With HSE06, we obtain for Ba4Y2O7 [P2_1/c, #14] a calculated electronic band gap of 4.5 eV.
With HSE06+D3, we obtain for ordered AgGaSe1.5S0.5 [C2, #5] a formation enthalpy of -0.6 eV atom⁻¹.
With the study of doping limits (r2SCAN+rVV10, against HSE06's band edges), we obtain for BeB2C2 [Pmmn] an n-type doping limit below the CBM of -1.52 eV, a p-type Fermi-level pinning energy above the valence-band maximum of 0.44 eV and a larger of the doping-limit offsets EC − E_lim(n) and E_lim(p) − EV of 0.44 eV.
With HSE06, we obtain for Li2CdGeO4 [Pmn21] a calculated smallest valence-to-conduction band separation at the same k-point of 4.36 eV and a calculated electronic band gap Eg with SOC included of 4.19 eV.
With r2SCAN, we obtain for PdRh2Se4 [Fd-3m, #227] a formation enthalpy of -0.5 eV atom⁻¹.
Calculations on Mg7GaV8O16 [P-1, #2] with r2SCAN yield a formation enthalpy of -2.4 eV atom⁻¹.
With r2SCAN, we obtain for V6CrGa [I4/mmm, #139] a rigidity modulus of 74 GPa and a Young's modulus of 198 GPa.
Calculations on a (123) slab of Ca3Zn3Ga8 [Immm, #71] with r2SCAN yield an E_surf of 0.8 J/m^2.
With HSE06, we obtain for ordered PbZr0.2Ti0.8O3 [Cmm2, #35] a calculated electronic band gap of 3.1 eV.
Calculations on the (10-12) surface of SrAl2Si2 [P-3m1] with r2SCAN yield a work function of 2.9 eV.
With r2SCAN+rVV10, we obtain for a (101) slab of TiMoB [Cmcm, #63] a work function of 4.6 eV.
With r2SCAN, we obtain for pyrite-type PtBi2 [Pa-3, #205] a bulk modulus B of 92 GPa.